First-principles data

Task: estimate the HSE06 ΔSCF on r2SCAN+rVV10 geometries result for an I atom (in I2Ti; bonded to Ti; accepting an H bond from O; one of 2 alike) of the adsorbed product of the step O-H* + O-TiI3* → (O)2TiI2* + HI (earlier: TiI4 binds at O-H and loses I as HI) on hydroxylated (001) face of anatase-phase TiO2 bearing 4.7 terminal OH groups per square nanometer (adsorbate coverage of 0.78 per nm²) (remark: not checked against measurements; the real surface's full reconstruction is left out; the product may have lower forms).
Answer: core-level I 3d5/2 binding-energy shift (relative to I bonded to Ti in gaseous titanium tetraiodide) -1.07 eV

Task: estimate the PBEsol ΔSCF on r2SCAN+rVV10 geometries result for an I atom (bonded to Hf) of intact adsorbed HfI4 on clean monoclinic ZrO2(-111) surface (adsorbate coverage of 0.75 per nm²) (remark: not checked against measurements).
Answer: ΔBE(I 3d5/2) vs. I bonded to Hf in HfI4(g) -2.33 eV

Task: estimate the PBEsol ΔSCF on r2SCAN+rVV10 geometries result for an I atom (in HISi; bonded to Si) of reacted SiH2I2 (split into H3IO2Si (with H2O2 from the slab, with no bond to the surface), H (on Ge) and I (on Ge)) on Ge(100)-(2×1), with one OH and one H on each dimer, and every OH on the same side of the row (coverage 0.78 per nm²) (remark: not checked against measurements; other products may be lower).
Answer: ΔBE(I 3d5/2) vs. I bonded to Si in SiH2I2(g) -1.82 eV

Q: What does HSE06 ΔSCF on r2SCAN+rVV10 geometries give for an I atom (in H2ISi; bonded to Si) of reacted SiH2I2 (split into FH2ISi (with F from the slab, with no bond to the surface) and I (on Si)) on 2×1-reconstructed Si(100) slab with both atoms of every dimer singly F-terminated (adsorbate coverage of 0.85 per nm²) (remark: not checked against measurements; other products may be lower)?
A: The ΔBE(I 3d5/2) vs. I bonded to Si in SiH2I2(g) is -0.61 eV.